First-principles data

r2SCAN gives BaSbO3 in Fm-3m an effective mass of electrons of 0.29 m0.